{"formula": "diamond cubic Si", "sg": "Fd-3m", "case": "interstitial Rh, charge +1, spin 1, about Td symmetry, nucleus: Si with 4 Si at 2.35 Å, 4.75 Å from the atom with the most spin, mean of 4 alike", "xc": "DD-PBE0 on HSE06 geometries", "Voronoi spin population of the atom [electrons]": 0.000}
{"formula": "t-Hf₀.₅Zr₀.₅O₂ (101) slab in vacuum (P42/nmc, 5 cation layers)", "case": "hkl relative to a 3.6 Å × 3.6 Å × 5.2 Å cell, alternating Hf and Zr cation planes, each surface covered with 6 H₂O per 45 Å² cell", "xc": "r²SCAN+rVV10", "remark": "not checked against measurements; the bare film is only metastable; some molecules are loosely bound and turn easily; sensitive to the arrangement of H", "change in ionization potential relative to the bare film (from the bulk VBM, averaged over both surfaces) [eV]": -1.91}
{"formula": "Si₂Ti", "sg": "Cmcm", "case": "W diffusion via vacancies, replacing titanium, paired with a titanium vacancy, with a < c < b", "xc": "r²SCAN", "Q_B(W, TS) from Bader charge analysis [e]": 0.28, "W magnetic moment at the saddle point [μB]": 0, "transition-state relaxation volume [Å^3]": 9.0, "minimum W-Si distance at the transition state [angstrom]": 2.57}
{"formula": "reaction Ti(CH3)2(Cp)* → Ti(CH3)2* + (Cp)* on Si-terminated TiSi(210) (axes b < c < a)", "xc": "rev-vdW-DF2", "remark": "DFT didn't follow the whole path", "transition-state Ti–C bond length for the bond being broken [angstrom]": 2.27, "modulus of the imaginary harmonic frequency of the transition structure on a rigid slab [cm^-1]": 22, "net adsorbate charge at the transition state from Bader analysis [e]": -0.17, "zero-point energy correction to the forward activation energy [eV]": -0.10}